Computed values

[r2SCAN] Co₆PdPt(0001) surface (space group #187): surface energy γ = 2.1 J m-2
[r2SCAN] Ca₄Y₂Mn₃Al₉(111) surface (space group #12): surface energy γ = 1.2 J m-2